Computed values

formula  symmetry  system  method  remark  highest phonon wavenumber at q = 0 (without LO–TO splitting) [cm-1]
BaSnSSe  Pmm2, #25  -  PET-OMat-S (machine-learned potential)  without LO-TO splitting  200
NiCuAl$_2$  P4/mmm, #123  using the NiPtAl$_2$ cell parameters  PBEsol  without LO-TO splitting  318